DFT results

## Al_Si in WSi$_{2}$(112) (tetragonal phase, Si termination, depth 0.5 Å)
RPBE on rescaled rev-vdW-DF2 geometries results
remark: the same calculation in rev-vdW-DF2 missed its lab check on pure metals
formation energy of substitutional Al on the Si site (referenced to the elemental solids): 0.01 eV
segregation energy E$_{seg}$ with respect to the same type of site at a depth of 4.4 Å (negative if this site is favoured): -0.18 eV

## single Si antisite atom on the Nb sublattice, 4.1 Å beneath the Si-terminated (10-12) surface of NbSi$_{2}$
rev-vdW-DF2 results
remark: this method missed its lab check on pure metals
formation energy of substitutional Si on the Nb site (referenced to the elemental solids): 3.98 eV